DFT results

cryolite-type Na$_3$CrF$_6$; r²SCAN+U shifted to the HSE06 gap; refractive index at long wavelengths 1.42; electronic permittivity 2.01; refractive index at 589 nm 1.43; birefringence at long wavelengths 0.004; birefringence at 589 nm 0.004; Abbe number 77
monoclinic C$_{12}$H$_{12}$Cl$_2$CuN$_8$O$_8$ [No. 12]; r²SCAN+rVV10 shifted to the HSE06 gap; refractive index at long wavelengths 1.73; electronic permittivity 2.98; refractive index at 589 nm 1.76; birefringence at long wavelengths 0.331; birefringence at 589 nm 0.365; Abbe number 34
cubic In$_2$Sn$_2$O$_7$ [No. 227]; r²SCAN shifted to the HSE06 gap; refractive index at long wavelengths 2.04; electronic permittivity 4.15; refractive index at 589 nm 2.11; onset of direct absorption at 1 per μm 2.97 eV; theoretical onset above band gap 0.99 eV; onset of direct absorption at 10 per μm 4.01 eV
monoclinic InGaSe$_3$ [No. 9]; r²SCAN+rVV10 shifted to the HSE06 gap; refractive index at long wavelengths 2.66; electronic permittivity 7.07; refractive index at 589 nm 2.99; birefringence at long wavelengths 0.083; birefringence at 589 nm 0.128; onset of direct absorption at 1 per μm 1.94 eV
monoclinic C$_4$H$_4$CuN$_2$O$_4$Re [No. 14]; r²SCAN+rVV10 shifted to the HSE06 gap; refractive index at long wavelengths 2.00; electronic permittivity 4.02; refractive index at 589 nm 2.16; birefringence at long wavelengths 0.270; birefringence at 589 nm 0.437; onset of direct absorption at 1 per μm 2.48 eV
conichalcite CaCu(AsO$_4$)(OH); r²SCAN shifted to the HSE06 gap; refractive index at long wavelengths 1.77; electronic permittivity 3.15; refractive index at 589 nm 1.80; birefringence at long wavelengths 0.044; birefringence at 589 nm 0.050; Abbe number 40 [observed: refractive index = 1.831 (conichalcite, single crystal, at 589 nm, middle principal value, natural crystal, minor V for As)]
rhombohedral CsLiUP$_2$S$_8$ [No. 167]; r²SCAN+rVV10 shifted to the HSE06 gap; refractive index at long wavelengths 2.15; electronic permittivity 4.61; refractive index at 589 nm 2.23; birefringence at long wavelengths 0.057; birefringence at 589 nm 0.071; onset of direct absorption at 1 per μm 2.88 eV
Be3Mn4Ge3O12Se [P-43n]; r²SCAN+U shifted to the HSE06 gap; refractive index at long wavelengths 1.79; electronic permittivity 3.21; refractive index at 589 nm 1.82; Abbe number 32; onset of direct absorption at 1 per μm 4.03 eV; theoretical onset above band gap 0.14 eV